Crystal & Symmetry & Theory & Remark & Enthalpy of formation [eV per atom] \\
\hline
LiAgAlGaS4 & I-4 & PET-OMat-S (machine-learned potential) & - & -0.89 \\
BeAg₂TiSe₄ & I4̄2m & PBEsol & - & -0.51 \\
Ca₂MgY & P4mm & WC & - & 0.01 \\
Ti₆N & P3̄1m & optB88-vdW & - & -0.60 \\
WAu₂Ag & P4/mmm & r2SCAN+SOC & - & 0.23 \\
Ga₃Al₂P₂As₃ & R3m & AM05 & doubtful: it includes the strain energy of another functional's geometry & -0.40 \\
Pd₄CuGaAs & P4/mmm & PBEsol & - & -0.43 \\
Al₂ZnGeN₄ & I4̄ & LDA & - & -1.16 \\
BaSnN2 & P4/nmm & PET-MAD-S 1.6 (machine-learned potential) & - & -0.43 \\
NaAlSiSe4 & I-4 & r²SCAN & - & -0.92 \\
WTiSe3Te & P3m1 & OFR2 & doubtful: it includes the strain energy of another functional's geometry & -0.68 \\
CuAu-ordered silver indium sulfide & - & BEEF-vdW & - & -0.47 \\
Gd₃Sc₃TeO₁₂ & R3 & HSE06 & - & -3.14 \\
Zn₃Ga₃Si₂TaO₁₄ & P321 & WC & doubtful: it includes the strain energy of another functional's geometry & -2.03 \\
InGa₄N₅ & R3m & r²SCAN & - & -0.48 \\
ScBiS2 & C2/c & MACE-MPA-0 (machine-learned potential) & - & -1.24 \\
Rb2AgAuTe2 & P-6m2 & mBEEF & - & -0.83 \\
NaMgAs & F4̄3m & r²SCAN & - & -0.72 \\
LaAl2Si2 & P-3m1 & r²SCAN & - & -0.47 \\
Cu₃S₂Se & R3m & LAK & doubtful: it includes the strain energy of another functional's geometry & -0.29 \\
LaCuBN & P4/nmm & PBEsol & - & -0.86 \\
YWB₄ & P6/mmm & RPA@r2SCAN & - & -0.48 \\
LuPd₂Ga₂ & I4/mmm & OFR2 & doubtful: it includes the strain energy of another functional's geometry & -0.72 \\
Ta₄GaSiN₂ & P6̄m2 & HSE06 & doubtful: it includes the strain energy of another functional's geometry & -0.65 \\